* SnPb3Se3Te (space group Amm2), substitutional gallium impurity at the lead site (Ga_Pb) (next to 4 Se and 2 Te), 1 of 12 replaced: DFT-r2SCAN energy of substitution 1.00 eV
* AlHf2Ge4 (space group P-4m2), substitutional niobium impurity at the hafnium site (Nb_Hf), 1 of 8 replaced: DFT-HSE06 energy of substitution 0.42 eV
* Ga3P2As (space group P63mc), In substituting for Ga (next to 1 As and 3 P), 1 in 24: DFT-r2SCAN energy of substitution 0.40 eV
* Zr6SiSb2 (space group P31m), substitutional tantalum impurity at the zirconium site (Ta_Zr) (12-fold site), 1 of 18 replaced: SCAN+rVV10 (remark: doubtful: it includes the strain energy of another functional's geometry) energy of substitution 1.03 eV
* AlCd2LiSe4 (space group I-4), substitutional tin impurity at the aluminum site (Sn_Al), 1 of 5 replaced: vdW-DF (remark: doubtful: it includes the strain energy of another functional's geometry) energy of substitution 2.26 eV
* CoPtO2 delafossite, substitutional tungsten impurity at the platinum site (W_Pt), 1 of 7 replaced: DFT-HSE06 (remark: doubtful) energy of substitution 0.58 eV
* Pt4Cu3 (space group R3), Pd substituting for Pt (site 1 of 2), 1 in 16: vdW-DF2 (remark: doubtful: it includes the strain energy of another functional's geometry) energy of substitution -0.02 eV
* ZnRu6Si5 (space group C2/m), substitutional arsenic impurity at the silicon site (As_Si) (site 1 of 3), 1 of 10 replaced: DFT-HSE06 energy of substitution 1.45 eV
* BiLa3Se2 (space group P-3m1), substitutional sulfur impurity at the selenium site (S_Se), 1 of 8 replaced: WC (remark: doubtful: it includes the strain energy of another functional's geometry) energy of substitution -0.49 eV
* ZnC (space group P-3m1), Si substituting for C, 1 in 18: DFT (LDA) (remark: doubtful: it includes the strain energy of another functional's geometry) energy of substitution 2.61 eV
* VY2O5 (space group C2/c), substitutional chromium impurity at the vanadium site (Cr_V), 1 of 4 replaced: r²SCAN+rVV10 (remark: doubtful: it includes the strain energy of another functional's geometry) energy of substitution 1.52 eV
* hexagonal GaInO3, substitutional mercury impurity at the indium site (Hg_In), 1 of 8 replaced: SevenNet-l3i5 (machine-learned potential) energy of substitution 4.11 eV